First-principles data

gas-phase negative ion formation via e⁻ + B2(OH)4 → HOB(OH)B(O)OH + H⁻, parent molecule: tetrahydroxydiboron; CCSD(T)//ωB97X-D3(BJ) (remark: not checked against measurements); 0 K thermochemical threshold energy: 3.89 eV